First-principles data

r2SCAN+rVV10 gives the reaction Y(MeCp)3 → C18H20Y* + H* (by C-H scission; Y(MeCp)3 = tris(methylcyclopentadienyl)yttrium) at a full inhibitor layer of aniline (bound by aniline → C6H6N* + ½ H2; 2.7 per nm²) on pristine W(110) (simulation cell cross-section 1.48 nm²) (remark: the inhibitors move aside, over an unknown barrier) an atoms-in-molecules (AIM) charge of the reacting C atom at the transition state of -0.18 e and an atoms-in-molecules (AIM) charge of the reacting H atom at the transition state of -0.25 e. r2SCAN+rVV10 gives the reaction C3H7O* → C3H6O + H* at a full inhibitor layer of isopropanol (bound by iPrOH → C3H7O* + ½ H2; 3.4 per nm²) on pristine Cu(111) (simulation cell cross-section 1.48 nm²) an atoms-in-molecules (AIM) charge of the reacting C atom at the transition state of 0.79 e, an atoms-in-molecules (AIM) charge of the reacting O atom at the transition state of -1.22 e and an atoms-in-molecules (AIM) charge of the reacting H atom at the transition state of -0.26 e. r2SCAN+rVV10 gives the reaction Ru(tmm)(CO)3 → Ru(tmm)(CO)2* + CO* (Ru(tmm)(CO)3 = tricarbonyl(trimethylenemethane)ruthenium) at a full inhibitor layer of benzenethiol (bound by PhSH → C6H5S* + ½ H2; 1.9 per nm²) on pristine Ru(0001) (simulation cell cross-section 1.57 nm²) (remark: the inhibitors move aside, over an unknown barrier) an atoms-in-molecules (AIM) charge of the reacting C atom at the transition state of 0.55 e. r2SCAN+rVV10 gives the reaction Ru(tmm)(CO)3 → C7H5O3Ru* + H* (by C-H scission; Ru(tmm)(CO)3 = tricarbonyl(trimethylenemethane)ruthenium) at a full inhibitor layer of pyridine (bound by pyridine → C5H4N* + ½ H2; 4.2 per nm²) on pristine Pt(111) (simulation cell cross-section 1.67 nm²) (remark: the inhibitors move aside, over an unknown barrier) an atoms-in-molecules (AIM) charge of the reacting C atom at the transition state of -0.15 e and an atoms-in-molecules (AIM) charge of the reacting H atom at the transition state of 0.03 e.